Computed values

Formula, Symmetry, System, Method, Remark, Result
Nb2O9Sr4, P63/m, -, r2SCAN, -, formation energy from the elements -3.2 eV/atom
B4Ta3Zr, Pmm2, -, r2SCAN, -, formation energy from the elements -0.8 eV/atom
bismuth cobaltate, Pnma, -, HSE06, -, calculated min. direct gap 1.86 eV
Ba2La2O5, Pnma, -, r2SCAN+rVV10, -, ρ_calc 5.72 g cm⁻³; E_hull (compound itself excluded from the hull) 89 meV atom⁻¹; cohesive energy per atom 6.27 eV/atom
Ni31Si12, P321, interstitial C, PBEsol, -, binding energy Eb of one inserted C atom -1.57 eV; ΔV_rel(C_i) 7.6 Å3; net cell magnetic moment change ΔM for one added C atom 0.00 μB
MoO10Sb2Te2, C2/c, -, r2SCAN+rVV10, -, net magnetic moment μ 0.0 μ_B/atom
K2O22U7, Pbam, -, r2SCAN, -, ρ_calc 7.00 g cm⁻³; E_hull (compound itself excluded from the hull) 9 meV atom⁻¹; cohesive energy per atom 6.48 eV/atom
CuSiTi, Pnma, (210) surface plane, RPBE, "on (210), N next to Ti, H to Si and Ti", dissociative adsorption barrier of gas-phase NH3 (RPBE) 0.28 eV; RPBE activation energy for NH3* dissociation 1.20 eV; transition-state energy ETS for dissociative adsorption of NH3 with the RPBE functional 0.284 eV
AgInSSe, I212121, -, r2SCAN+rVV10, -, ρ_calc 5.37 g cm⁻³; E_hull (compound itself excluded from the hull) 5 meV atom⁻¹; cohesive energy per atom 3.41 eV/atom
GePd8, I4/mmm, -, r2SCAN, -, calculated bandgap 0.0 eV
AlAs7S48Sb24, Cm, -, r2SCAN+D4, -, formation energy from the elements -0.3 eV/atom
Cu2Ga3Y, P6/mmm, (21-31) surface plane, r2SCAN+rVV10, -, electron work function 4.3 eV